Computed values

With r2SCAN+rVV10, we obtain for MoTeSe (C2/m) an average volume per atom of 24 A^3/atom.

With DFT (r2SCAN), we obtain for Ca2La4CoGe5 (P21/m) an average volume per atom of 26 A^3/atom.